Relaxed structures from a DFT study of these cases:
- an O vacancy with added F near the interface of Al2O3 on Ga-terminated GaAs(001)
- an O vacancy near the interface of Al2O3 on Ga-terminated GaAs(001)

They can include metastable forms and reference structures, such as a clean host or a free molecule. Learned potentials proposed many of the starting structures, and made any amorphous part.

A periodic cell (Al56As48Ga56H2O94, charge +2), relaxed in r2SCAN:
256
Lattice="11.3358 0 0 0 11.3358 0 -0.0466 0.1965 31.2178" pbc="T T T"
O 1.783 4.114 0.228
Ga 8.658 8.676 0.178
Ga 8.152 2.739 0.291
Ga 5.773 5.491 0.344
Ga 2.586 8.8 0.264
Ga 0.128 11.231 0.327
Ga 5.263 0.459 0.518
Ga 2.866 2.908 0.992
As 9.811 4.283 1.397
As 1.26 7.135 1.482
As 7.051 7.255 1.488
As 9.889 10.045 1.745
As 4.097 10.05 1.728
As 1.333 1.334 1.906
As 6.961 1.448 1.894
As 4.368 4.432 1.984
Ga 8.455 5.737 2.923
Ga 11.219 2.956 2.997
Ga 5.609 8.599 3.011
Ga 2.691 5.836 3.052
Ga 11.299 8.525 3.055
Ga 8.452 0.034 3.205
Ga 5.706 2.958 3.35
Ga 2.777 11.353 3.302
As 9.85 7.12 4.448
As 9.85 1.555 4.509
As 1.327 4.339 4.453
As 4.165 7.223 4.467
As 7 9.951 4.534
As 4.203 1.504 4.621
As 7.141 4.431 4.577
As 1.322 9.921 4.585
Ga 11.264 0.097 5.91
Ga 2.744 2.95 5.936
Ga 11.27 5.741 5.899
Ga 5.596 5.804 5.892
Ga 8.449 8.536 5.906
Ga 5.633 0.075 5.98
Ga 8.487 2.951 5.973
Ga 2.791 8.578 5.972
As 1.348 1.502 7.346
As 4.197 4.371 7.32
As 1.359 7.147 7.343
As 9.854 10.002 7.315
As 7.053 1.524 7.36
As 9.892 4.346 7.385
As 7.014 7.173 7.356
As 4.201 10.007 7.379
Ga 8.474 0.096 8.747
Ga 5.61 2.947 8.738
Ga 11.284 8.594 8.728
Ga 2.779 0.097 8.763
Ga 11.29 2.912 8.777
Ga 2.796 5.769 8.757
Ga 8.433 5.75 8.758
Ga 5.625 8.604 8.778
As 9.857 7.184 10.149
As 4.213 1.519 10.16
As 9.879 1.492 10.209
As 1.386 4.338 10.154
As 7.013 4.35 10.198
As 4.189 7.207 10.197
As 1.365 9.996 10.176
As 7.066 10.027 10.167
Ga 11.299 5.768 11.519
Ga 5.656 0.112 11.553
Ga 2.79 2.926 11.553
Ga 8.44 2.92 11.59
Ga 5.611 5.807 11.599
Ga 2.777 8.616 11.633
Ga 8.464 8.601 11.573
Ga 11.306 11.396 11.607
As 9.899 4.37 12.942
As 1.42 1.484 12.991
As 7.042 1.492 13.034
As 4.145 4.388 12.965
As 1.325 7.156 13.018
As 7.026 7.256 13.023
As 9.913 9.939 13.044
As 4.251 10.065 13.001
Ga 11.303 2.913 14.305
Ga 5.585 3.005 14.314
Ga 8.541 5.859 14.317
Ga 2.926 0.18 14.437
Ga 2.701 5.733 14.429
Ga 8.455 11.319 14.395
Ga -0.015 8.54 14.52
Ga 5.571 8.64 14.479
As 7.069 4.444 15.584
As 9.902 1.459 15.719
As 4.092 7.169 15.823
As 1.577 9.963 15.81
As 4.226 1.752 15.899
As 1.255 4.272 15.862
As 9.826 7.149 16.013
As 7.046 10.044 15.962
Ga 0.317 0.336 16.928
Ga 8.388 2.936 16.869
Ga 5.738 5.857 17.018
Ga 5.898 0.521 17.142
Ga 10.834 5.27 17.234
Ga 2.565 2.912 17.422
Ga 8.159 8.354 17.39
Ga 3.091 8.783 17.486
O 7.147 1.887 17.916
O 9.498 3.99 17.946
O 6.774 7.19 17.92
O 1.632 1.336 17.97
H 5.139 4.862 18.09
O 0.041 10.821 18.626
O 4.889 11.293 18.587
O 4.471 8.326 18.66
O 2.914 3.996 18.915
O 0.035 5.236 18.988
O 8.874 8.988 19.018
O 2.588 9.977 19.033
Al 1.632 11.426 19.256
Al 5.973 7.555 19.519
Al 10.416 9.706 19.543
Al 7.4 2.274 19.621
Al 10.18 3.922 19.626
Al 4.178 9.651 19.841
Al 5.096 0.819 20.049
O 9.128 2.268 20.005
Al 4.406 4.114 20.041
O 6.483 3.767 20.067
Al 1.471 4.828 20.06
O 0.4 3.154 20.232
O 4.997 6.073 20.283
O 1.92 6.682 20.255
O 7.526 6.872 20.347
O 10.822 8.181 20.322
O 6.819 0.734 20.377
O 6.02 9.274 20.368
O 4.306 2.275 20.656
Al 8.997 7.801 20.72
O 9.114 4.774 20.835
Al 7.343 5.185 20.829
O 1.777 0.834 20.902
O 10.3 10.829 20.939
Al 3.487 6.724 21.037
O 4.194 11.058 21.094
Al 9.652 1.109 21.171
O 3.083 4.674 21.23
O 3.819 8.471 21.224
Al 7.092 10.421 21.206
Al 0.506 7.068 21.298
Al 0.883 2.216 21.58
O 0.341 5.273 21.613
O 8.36 9.19 21.654
Al 3.324 1.207 21.824
O 9.809 7.022 22.214
O 8.476 0.366 22.256
O 10.714 1.786 22.439
Al 10.031 5.199 22.402
Al 4.929 9.221 22.421
O 6.795 5.188 22.521
Al 9.491 10.195 22.512
O 2.177 2.671 22.725
O 6.275 10.428 22.83
O 3.533 6.519 22.904
O 1.012 7.687 22.939
Al 2.991 4.467 22.995
O 6.015 7.852 23.03
O 6.597 2.074 23.304
O 9 3.772 23.28
Al 5.391 6.138 23.311
O 3.935 0.793 23.444
Al 7.208 3.762 23.527
O 4.646 4.356 23.587
O 10.751 9.675 23.565
O 3.638 9.34 23.687
Al 7.508 0.405 23.764
Al 10.69 7.483 23.844
Al 2.586 7.826 23.783
Al 9.829 2.366 23.929
O 10.711 5.696 24.049
Al 7.205 8.714 24.073
O 8.355 10.125 24.227
O 1.477 0.676 24.279
Al 5.256 1.538 24.326
O 2.062 4.355 24.527
Al 3.049 10.863 24.514
Al 1.553 2.534 24.613
Al 0.406 10.679 24.638
O 8.751 7.764 24.702
O 8.742 1.33 24.816
O 11.15 2.993 24.881
O 5.309 6.274 25.06
O 6.431 0.435 25.233
O 6.812 4.193 25.165
O 1.752 9.714 25.188
Al 5.009 4.435 25.403
Al 10.837 4.69 25.437
O 2.272 7.119 25.446
O 4.652 2.631 25.52
Al 9.538 9.342 25.458
O 11.018 8.079 25.595
O 6.191 8.944 25.604
O 10.545 10.789 25.891
O 4.019 11.409 25.925
Al 2.224 5.39 26.012
O 9.374 5.096 26.339
Al 5.862 7.315 26.339
Al 1.322 8.389 26.296
O 2.011 2.273 26.382
Al 5.663 10.485 26.411
Al 7.805 1.125 26.46
Al 8.956 7.081 26.516
Al 3.693 1.729 26.644
O 3.754 4.839 26.619
Al 7.594 4.547 26.737
O 0.622 5.133 26.731
O 7.334 6.482 26.825
O 7.916 2.759 27.038
O 8.874 8.91 27.05
O 4.616 7.216 27.566
Al 10.514 11.069 27.624
O 6.701 11.448 27.616
O 9.069 0.688 27.838
Al 0.847 2.273 27.799
O 6.027 4.502 27.79
O 2.076 8.93 27.819
O 4.801 9.809 27.844
O 0.695 0.524 28.039
O 10.65 3.132 27.992
O 9.922 6.897 28.005
Al 10.358 5.146 28.13
O 4.344 1.638 28.246
Al 4.482 5.522 28.25
Al 3.745 8.483 28.427
Al 8.992 2.624 28.452
O 11 9.658 28.524
O 8.591 4.492 28.739
Al 9.633 8.528 28.782
Al 4.78 11.259 28.82
Al 1.411 10.306 28.95
O 2.947 5.443 29.012
O 1.865 2.833 29.118
Al 6.91 4.825 29.302
O 2.994 11.267 29.312
Al 7.667 11.433 29.253
Al 3.119 1.699 29.565
O 0.065 5.317 29.592
O 5.619 5.979 29.735
O 8.415 9.814 29.705
Al 1.7 4.587 29.772
O 8.252 1.832 29.898
O 3.575 8.492 30.111
O 5.989 11.411 30.099
H 10.777 0.913 30.385
O 9.77 7.703 30.476
O 1.166 10.1 30.726
O 6.894 4.217 30.941
O 3.943 1.959 31.07
Ga 10.849 6.246 31.159

A periodic cell (Al56As48Ga56H2O94, charge +1, net moment 1 μB), relaxed in r2SCAN:
256
Lattice="11.3358 0 0 0 11.3358 0 -0.0466 0.1965 31.2178" pbc="T T T"
O 1.842 4.152 0.198
Ga 8.662 8.665 0.185
Ga 8.154 2.729 0.288
Ga 5.759 5.494 0.333
Ga 2.589 8.778 0.254
Ga 0.135 11.227 0.305
Ga 5.267 0.451 0.5
Ga 2.886 2.918 0.97
As 9.809 4.283 1.397
As 1.252 7.135 1.476
As 7.043 7.263 1.474
As 4.093 10.057 1.712
As 9.894 10.059 1.732
As 1.335 1.356 1.874
As 6.955 1.454 1.888
As 4.37 4.446 1.983
Ga 8.462 5.763 2.909
Ga 11.235 2.98 2.987
Ga 2.7 5.864 3.045
Ga 5.618 8.628 2.999
Ga 11.311 8.551 3.042
Ga 8.467 0.061 3.193
Ga 2.786 0.051 3.276
Ga 5.722 2.985 3.34
As 1.337 4.375 4.443
As 9.857 7.159 4.43
As 9.862 1.592 4.495
As 4.175 7.262 4.455
As 7.011 9.989 4.519
As 4.209 1.544 4.599
As 7.151 4.469 4.562
As 1.331 9.965 4.563
Ga 11.286 0.149 5.897
Ga 2.767 3.001 5.923
Ga 11.289 5.796 5.883
Ga 5.619 5.858 5.88
Ga 8.471 8.589 5.891
Ga 5.651 0.133 5.959
Ga 8.511 3.007 5.958
Ga 2.81 8.639 5.953
As 1.368 1.565 7.328
As 7.069 1.592 7.335
As 4.218 4.433 7.302
As 1.377 7.216 7.319
As 7.036 7.239 7.336
As 9.873 10.062 7.298
As 9.909 4.415 7.365
As 4.213 10.081 7.354
Ga 8.499 0.175 8.722
Ga 5.645 3.03 8.727
Ga 8.466 5.835 8.746
Ga 2.824 5.851 8.733
Ga 5.649 8.691 8.745
Ga 11.315 8.67 8.719
Ga 2.808 0.181 8.755
Ga 11.321 2.993 8.753
As 4.24 1.62 10.145
As 1.408 4.435 10.123
As 9.89 7.269 10.14
As 7.078 10.12 10.13
As 9.905 1.581 10.168
As 7.045 4.45 10.181
As 4.222 7.301 10.156
As 1.396 10.081 10.161
Ga 5.69 0.217 11.537
Ga 2.826 3.058 11.534
Ga 0.008 5.864 11.521
Ga 8.479 8.705 11.537
Ga -0.002 0.168 11.577
Ga 8.494 3.029 11.56
Ga 5.651 5.933 11.579
Ga 2.825 8.704 11.612
As 1.45 1.609 12.936
As 9.95 4.457 12.94
As 4.162 4.556 12.938
As 7.081 1.63 12.987
As 1.385 7.254 13.003
As 7.064 7.374 13.011
As 9.908 10.065 12.984
As 4.296 10.158 12.973
Ga 5.625 3.17 14.24
Ga 0.056 3.031 14.32
Ga 8.575 5.958 14.294
Ga 8.499 0.148 14.363
Ga 2.947 0.292 14.365
Ga 0.003 8.676 14.421
Ga 2.779 5.898 14.498
Ga 5.629 8.783 14.498
As 7.075 4.588 15.578
As 9.967 1.586 15.712
As 1.53 10.115 15.679
As 4.259 1.881 15.753
As 1.36 4.354 15.905
As 9.949 7.22 15.929
As 4.139 7.392 15.897
As 7.103 10.242 15.934
Ga 8.439 3.075 16.819
Ga 0.337 0.397 16.954
Ga 5.793 6.061 17.035
Ga 5.929 0.768 17.077
Ga 8.37 8.554 17.215
Ga 10.917 5.335 17.256
Ga 2.698 2.92 17.446
Ga 2.471 8.609 17.464
O 6.887 7.52 17.706
O 7.276 1.972 17.833
O 1.711 1.34 17.946
O 9.531 4.089 17.936
H 5.405 5.285 18.317
O 4.781 0.567 18.463
O 0.219 10.725 18.626
O 9.019 8.955 18.931
O 2.809 9.921 18.94
O 3.053 3.939 18.964
O 0.07 5.263 19.017
O 4.521 7.764 19.232
Al 1.82 11.395 19.196
Al 6.297 7.856 19.319
Al 7.443 2.277 19.563
Al 10.146 3.965 19.644
Al 10.514 9.669 19.554
O 9.161 2.262 19.992
Al 4.225 9.526 19.957
O 6.105 9.517 19.98
Al 5.084 0.919 20.083
O 6.516 3.681 20.061
Al 1.407 4.799 20.173
O 6.827 0.776 20.336
O 0.339 3.175 20.287
O 2.048 6.637 20.332
O 7.456 6.883 20.283
Al 4.214 3.967 20.385
O 10.852 8.156 20.435
Al 3.745 6.935 20.658
Al 9.005 7.735 20.749
O 1.785 0.805 20.841
O 9.032 4.83 20.807
Al 7.173 5.165 20.817
O 4.937 5.609 20.914
O 10.302 10.803 20.915
O 4.325 2.25 20.956
O 4.161 11.066 20.981
Al 7.065 10.479 21.137
Al 9.647 1.083 21.159
Al 0.64 7.083 21.331
O 2.699 4.319 21.353
O 3.888 8.549 21.439
O 8.307 9.195 21.517
Al 0.891 2.174 21.575
O 0.217 5.372 21.594
Al 3.265 1.105 21.909
O 8.462 0.306 22.242
O 9.615 7.033 22.321
O 10.71 1.708 22.439
Al 9.92 5.215 22.392
Al 9.461 10.118 22.449
O 6.874 5.144 22.578
Al 4.911 9.186 22.715
O 6.2 10.448 22.727
O 2.095 2.394 22.851
O 3.43 6.427 22.993
O 0.98 7.661 23.008
O 6.028 7.799 23.027
Al 2.922 4.607 23.057
Al 5.317 6.018 23.134
O 6.576 1.985 23.305
O 8.996 3.681 23.266
O 3.901 0.571 23.495
Al 7.212 3.676 23.515
O 4.596 4.26 23.508
O 10.676 9.604 23.572
Al 7.471 0.302 23.742
Al 9.815 2.272 23.917
Al 10.646 7.424 23.861
Al 2.551 7.701 23.881
O 3.626 9.21 23.931
O 10.659 5.637 24.051
Al 7.226 8.496 24.149
O 8.27 9.98 24.194
Al 5.22 1.43 24.284
O 1.429 0.55 24.429
Al 1.517 2.435 24.616
O 1.993 4.292 24.552
Al 0.331 10.568 24.681
Al 2.967 10.767 24.655
O 8.708 1.226 24.804
O 8.705 7.638 24.786
O 11.107 2.9 24.911
O 5.314 6.181 24.953
O 6.386 0.323 25.219
O 6.775 4.072 25.159
Al 4.975 4.354 25.293
O 1.661 9.609 25.274
Al 10.797 4.609 25.424
O 4.603 2.54 25.455
O 2.198 7.013 25.542
Al 9.466 9.249 25.492
O 10.953 8.007 25.627
O 6.156 8.833 25.612
O 10.444 10.705 25.909
O 3.975 11.328 26.026
Al 2.186 5.278 26.079
O 9.332 5.013 26.348
Al 5.797 7.184 26.289
Al 7.767 1.048 26.442
O 1.997 2.239 26.408
Al 1.249 8.287 26.371
Al 5.632 10.383 26.417
Al 3.681 1.691 26.646
O 3.774 4.746 26.565
Al 8.899 6.973 26.556
Al 7.539 4.448 26.727
O 0.558 5.031 26.76
O 7.269 6.373 26.834
O 7.895 2.673 27.038
O 8.807 8.818 27.088
O 4.575 7.126 27.538
Al 10.476 11.002 27.635
O 6.653 11.388 27.616
Al 0.824 2.205 27.803
O 6.004 4.393 27.823
O 9.022 0.609 27.862
O 2.06 8.849 27.867
O 4.807 9.716 27.879
O 0.666 0.452 28.028
O 10.622 3.047 28.018
O 9.883 6.814 28.031
Al 10.336 5.059 28.124
O 4.341 1.619 28.249
Al 4.463 5.424 28.208
Al 3.741 8.395 28.444
Al 8.96 2.561 28.459
O 10.98 9.58 28.511
O 8.569 4.415 28.754
Al 9.603 8.461 28.785
Al 4.789 11.22 28.783
O 2.873 5.375 28.875
Al 1.404 10.255 28.935
O 1.83 2.763 29.14
Al 6.889 4.776 29.305
O 2.996 11.221 29.291
Al 7.652 11.387 29.251
Al 3.116 1.651 29.559
O 0.038 5.255 29.595
Al 1.676 4.537 29.737
O 5.566 5.914 29.72
O 8.402 9.776 29.715
O 8.231 1.79 29.915
O 3.58 8.396 30.135
O 5.976 11.38 30.091
H 10.782 0.897 30.359
O 9.762 7.673 30.487
O 1.165 10.08 30.715
O 6.901 4.224 30.964
O 3.943 1.946 31.058
Ga 10.847 6.215 31.15

A periodic cell (Al56As48Ga56H2O94, charge +2), relaxed in r2SCAN:
256
Lattice="11.3358 0 0 0 11.3358 0 -0.0466 0.1965 31.2178" pbc="T T T"
O 1.824 4.156 0.205
Ga 8.657 8.671 0.195
Ga 8.142 2.734 0.296
Ga 5.746 5.511 0.341
Ga 2.586 8.783 0.253
Ga 0.13 11.229 0.307
Ga 5.257 0.457 0.497
Ga 2.878 2.924 0.966
As 9.805 4.287 1.398
As 1.255 7.138 1.48
As 7.041 7.268 1.483
As 4.091 10.059 1.711
As 9.893 10.063 1.739
As 1.334 1.357 1.874
As 6.949 1.45 1.891
As 4.362 4.448 1.986
Ga 8.461 5.764 2.909
Ga 11.234 2.982 2.982
Ga 2.697 5.865 3.048
Ga 5.616 8.633 3
Ga 11.312 8.553 3.041
Ga 8.466 0.063 3.195
Ga 2.786 0.052 3.273
Ga 5.721 2.987 3.335
As 1.338 4.372 4.445
As 9.861 7.157 4.429
As 9.866 1.592 4.497
As 4.177 7.261 4.458
As 7.014 9.989 4.522
As 4.213 1.541 4.595
As 7.154 4.466 4.562
As 1.335 9.963 4.563
Ga 11.293 0.146 5.892
Ga 2.774 2.997 5.914
Ga 11.291 5.793 5.878
Ga 5.623 5.855 5.875
Ga 8.477 8.586 5.884
Ga 5.656 0.133 5.954
Ga 8.516 3.007 5.954
Ga 2.814 8.638 5.951
As 1.381 1.558 7.325
As 7.077 1.588 7.335
As 4.228 4.423 7.298
As 1.382 7.21 7.318
As 7.046 7.234 7.333
As 9.883 10.055 7.295
As 9.916 4.411 7.367
As 4.223 10.079 7.354
Ga 8.511 0.17 8.709
Ga 0 2.986 8.74
Ga 5.659 3.027 8.723
Ga 2.832 5.838 8.717
Ga 8.475 5.831 8.741
Ga -0.014 8.663 8.712
Ga 5.662 8.687 8.733
Ga 2.822 0.178 8.751
As 1.419 4.426 10.121
As 4.237 7.283 10.137
As 9.899 7.26 10.146
As 7.098 10.111 10.125
As 4.256 1.618 10.151
As 9.924 1.572 10.157
As 7.062 4.444 10.186
As 1.41 10.07 10.156
Ga 5.72 0.214 11.521
Ga 8.53 3.025 11.543
Ga 2.843 3.06 11.531
Ga 0.014 5.844 11.517
Ga 8.494 8.702 11.535
Ga 0.014 0.159 11.56
Ga 5.662 5.931 11.567
Ga 2.839 8.675 11.58
As 1.454 1.609 12.927
As 4.175 4.569 12.948
As 4.321 10.115 12.932
As 7.126 1.627 12.967
As 9.975 4.44 12.96
As 1.403 7.235 13
As 7.082 7.358 13.016
As 9.935 10.056 12.986
Ga 5.664 3.166 14.193
Ga 2.981 0.268 14.27
Ga 8.592 5.941 14.301
Ga 8.539 0.152 14.352
Ga 0.097 3.034 14.354
Ga 11.313 8.6 14.407
Ga 2.731 5.848 14.512
Ga 5.683 8.803 14.474
As 4.323 1.796 15.632
As 7.082 4.574 15.582
As 1.487 10.151 15.619
As 10.001 1.576 15.737
As 4.201 7.341 15.894
As 7.149 10.244 15.918
As 1.423 4.297 15.984
As 9.954 7.193 15.962
Ga 8.458 3.067 16.826
Ga 0.377 0.425 17.014
Ga 5.975 0.769 17.039
Ga 5.883 6.052 17.095
Ga 8.385 8.58 17.231
Ga 2.914 8.994 17.165
Ga 10.943 5.304 17.283
Ga 2.927 2.795 17.394
O 6.88 7.585 17.718
O 7.274 1.989 17.838
O 9.543 4.082 17.949
O 1.807 1.304 17.961
O 4.777 0.57 18.38
H 5.596 5.383 18.446
O 3.649 3.744 18.73
O 0.291 10.709 18.657
O 2.872 9.863 18.834
O 9.032 9.021 18.917
O 0.035 5.295 19.066
Al 1.893 11.374 19.223
O 4.487 7.691 19.316
Al 6.263 7.809 19.348
Al 7.413 2.273 19.575
Al 10.513 9.711 19.571
Al 10.107 3.964 19.669
Al 5.053 0.895 20.012
O 9.131 2.278 20.008
Al 4.216 9.441 19.98
O 6.076 9.487 19.98
O 6.483 3.677 20.105
O 6.795 0.752 20.3
O 0.319 3.22 20.332
Al 4.411 3.921 20.307
Al 1.276 4.903 20.319
O 7.48 6.886 20.284
O 1.975 6.694 20.391
O 10.826 8.195 20.449
O 9.018 4.831 20.839
Al 3.69 6.876 20.815
Al 9 7.758 20.765
O 1.76 0.809 20.861
Al 7.151 5.187 20.852
O 10.283 10.838 20.922
O 4.061 11.056 20.852
O 4.365 2.211 20.973
O 5.03 5.626 20.979
Al 7.033 10.469 21.128
Al 9.616 1.103 21.182
O 2.771 4.347 21.153
Al 0.576 7.148 21.402
O 3.853 8.563 21.488
O 8.293 9.213 21.513
Al 0.867 2.172 21.585
O 0.202 5.403 21.693
Al 3.277 1.093 21.867
O 8.425 0.321 22.241
O 9.628 7.054 22.33
Al 9.869 5.222 22.446
O 10.694 1.72 22.455
Al 9.434 10.139 22.466
O 6.909 5.145 22.618
O 6.148 10.459 22.702
O 2.107 2.528 22.813
Al 4.904 9.159 22.764
Al 2.89 4.451 22.942
O 3.394 6.399 22.859
O 6.037 7.786 23.021
Al 5.303 5.977 23.071
O 0.954 7.692 23.058
O 6.548 1.976 23.311
O 8.976 3.676 23.295
O 3.87 0.546 23.448
O 4.577 4.234 23.439
Al 7.19 3.658 23.538
O 10.665 9.657 23.577
Al 7.448 0.312 23.747
Al 9.804 2.276 23.943
Al 10.621 7.432 23.913
Al 2.561 7.65 23.853
O 3.603 9.179 23.965
O 10.612 5.649 24.09
Al 7.228 8.481 24.154
O 8.247 9.982 24.179
Al 5.181 1.403 24.276
O 1.411 0.605 24.365
O 2.014 4.313 24.526
Al 1.509 2.476 24.628
Al 2.944 10.768 24.642
Al 0.309 10.628 24.687
O 8.687 1.23 24.811
O 8.719 7.649 24.787
O 11.097 2.924 24.919
O 5.214 6.178 24.894
O 6.365 0.32 25.215
O 6.704 4.064 25.165
Al 4.902 4.349 25.243
O 1.635 9.694 25.317
O 4.523 2.539 25.399
Al 10.758 4.619 25.461
O 2.197 7.031 25.522
Al 9.463 9.27 25.507
O 10.956 8.046 25.641
O 6.129 8.826 25.587
O 10.417 10.742 25.916
O 3.967 11.345 25.99
Al 2.175 5.292 26.061
Al 5.727 7.172 26.237
O 1.969 2.246 26.411
O 9.289 5.015 26.374
Al 1.258 8.321 26.358
Al 5.619 10.38 26.411
Al 7.752 1.052 26.455
Al 3.654 1.695 26.637
O 3.757 4.744 26.566
Al 8.844 6.983 26.573
Al 7.483 4.447 26.721
O 0.551 5.05 26.753
O 7.209 6.371 26.767
O 7.875 2.683 27.041
O 8.777 8.826 27.086
O 4.548 7.124 27.524
Al 10.462 11.021 27.648
O 6.643 11.383 27.61
Al 0.804 2.219 27.815
O 9.005 0.623 27.872
O 5.994 4.393 27.851
O 2.048 8.851 27.871
O 4.781 9.723 27.861
O 0.653 0.465 28.037
O 10.602 3.062 28.021
O 9.822 6.82 28.046
O 4.326 1.618 28.233
Al 10.291 5.069 28.157
Al 4.457 5.427 28.216
Al 3.727 8.395 28.442
Al 8.94 2.57 28.468
O 10.962 9.589 28.508
O 8.559 4.416 28.794
Al 9.582 8.476 28.795
Al 4.77 11.22 28.781
O 2.876 5.379 28.894
Al 1.391 10.26 28.937
O 1.82 2.776 29.143
Al 6.877 4.775 29.331
O 2.982 11.23 29.29
Al 7.636 11.392 29.257
Al 3.107 1.661 29.554
O 0.028 5.276 29.596
Al 1.666 4.549 29.743
O 5.568 5.935 29.727
O 8.389 9.78 29.721
O 8.211 1.794 29.922
O 3.582 8.41 30.133
O 5.959 11.383 30.085
H 10.771 0.9 30.364
O 9.762 7.686 30.497
O 1.156 10.08 30.715
O 6.877 4.224 30.987
O 3.937 1.954 31.052
Ga 10.844 6.227 31.16
